| crystal | symmetry | case | method | remark | result |
|---|---|---|---|---|---|
| In-Ga-Zn oxide (amorphous, 1:3:6 metal atomic ratio) | - | O atom (bonded to 1 Ga and 2 Zn; 3.70 Å from the defect) at interstitial H (charge +1; as a hydroxyl; nearest metals Zn at 2.2 Å, Zn at 2.4 Å, Ga at 2.4 Å, In at 2.7 Å and Zn at 2.8 Å) | r²SCAN | not checked against measurements; a learned potential made the glass; without the cell's charged background, about 0.2 eV higher per unit of positive charge; with the core hole its sign may differ | initial-state O 1s binding-energy shift (relative to its element's mean in the defect-free film) -0.04 eV; initial-state O 1s binding-energy shift (relative to the same atom without the defect) 0.14 eV |
| 2H-aluminium nitride | - | Li-S pair (Li_Al–S_N), charge +2, spin 3/2, about C3v symmetry, nucleus: Al with 4 N at 1.87 to 1.89 Å, 1.89 Å from the atom with the most spin, mean of 6 alike | r²SCAN on HSE06 geometries | the ground state is unsure | net spin on the atom (in its Voronoi cell) -0.005 electrons |
| corundum-type gallium sesquioxide | - | Ga-site Fe, q = +2, spin state 2S = 3 | HSE | - | on-site force constant of Fe (softest direction) 29.9 eV/Å²; on-site force constant of Fe (intermediate direction) 32.0 eV/Å²; on-site force constant of Fe (stiffest direction) 32.0 eV/Å² |
| gas-phase dissociation MnCp(C2Me2)(CO) → MnCp(C2Me2) + CO | - | C2Me2: 2-butyne | ωB97M-V//ωB97X-D3(BJ) | not checked against measurements; a ground state's spin is unsure | bond dissociation energy at 0 K 0.25 eV |
| W on Si's site near the interface of SiO2 on Si(001) (model 3) | - | 1.4 Å from interface 2 in a-SiO2, coordinated by 4 O | HSE | one site in one model; a lower electronic state wasn't relaxed; not converged with the cell's size; this method missed its lab check | effective correlation energy U (charge +1) 1.00 eV |
| reaction 1/2 [RhCl(CO)2]2(g) + 1/12 B2H6(g) → Rh(s) + 1/6 BCl3(g) + 2 CO(g) + 1/2 HCl(g) | - | - | ωB97M(2) with measured sublimation enthalpies | the same calculation in ωB97M-V missed its lab check | reaction enthalpy at 298 K 0.92 eV |
| CoCp2 adsorbed on bare β-Si3N4(0001) | - | non-dissociative adsorption, θ = 0.67 nm⁻² | RPBE-D3//r²SCAN+rVV10 | not checked against measurements; partly dissociated, with a bond stretched by over 18%; the surface is metastable, as it has a lower form | adsorption energy (negative if bound) -3.64 eV |
| bare C54-TiSi2(001) | - | surface Ti atom (bonded to 8 Si, and to S of the adsorbate; 0.1 Å below the adsorbate-free surface's top heavy atom) beside reacted SF4 (split into S (on Si and Ti), 3 × F (on Ti) and F (on Si and Ti)), coverage 0.64 per nm² | PBEsol ΔSCF on r²SCAN+rVV10 geometries | its lab check passed, but had no case like this; the thin slab distorts; the surface is metastable, as it has a lower form; its calibration, in a metal, may not carry over; other products may be lower | core-level Ti 2p3/2 binding energy (from the Fermi level, calibrated to one measured line) 453.77 eV |
| the reaction TiF4* → TiF3* + F* on Al-terminated Al3Ti(110) precovered with 17.1 Al per nm² | - | 1.4 nm² cell | RPBE//rev-vdW-DF2 | a structure isn't fully relaxed; DFT didn't follow the whole path | activation barrier from the adsorbed reactant 0.17 eV; energy of the transition state relative to the gas-phase reactant 0.24 eV |
| SiH3SiH2SiH2 on Si-terminated NbSi2(10-12) with 9.1 Cl atoms per nm² preadsorbed | - | lateral cell area: 1.53 nm² | rev-vdW-DF2 | the surface itself rearranges; the layer rearranges into a higher form than its reference, and a lower one may exist; the layer has a lower arrangement that the search missed; the search may have missed a lower arrangement of the layer; may include a further rebuilding of the surface | net Bader charge on the adsorbate 0.29 e; work function change on adsorption -0.11 eV; highest harmonic wavenumber of the adsorbate 2174 cm-1 |
| NiSi | Pnma | La on Ni's site | r²SCAN | not checked against measurements | solution energy (against bulk La and bulk Ni) 4.91 eV |
| one Cl atom on free-standing monolayer h-BN with a four-atom hole (one N and its three neighbours) whose 6 rim atoms each carry one H | - | - | r²SCAN+rVV10 | r2SCAN+rVV10 missed the one such barrier measured | energy relative to the free atom (at the transition state for passing through) 0.35 eV; energy relative to ½ Cl2 (at the transition state for passing through) 1.64 eV; energy relative to an adatom on the pristine sheet (at the transition state for passing through) 0.99 eV |